LAK + Landauer transport run on tungsten at the (110) twist boundary (Σ3) of bcc molybdenum, substituting for Mo, 4.75 solute atoms per nm² (remark: the same calculation in r2SCAN missed its lab check on pure metals' clean boundaries; the solute hardly binds there; the solute's site lies off the boundary plane; may not be converged) finished: RA_doped − RA_clean = 0.023 fΩ m², specific resistance = 0.815 fΩ m², mean electron reflectivity = 47.6 %, G/A (Landauer) = 0.5837 ×10¹⁵ S/m²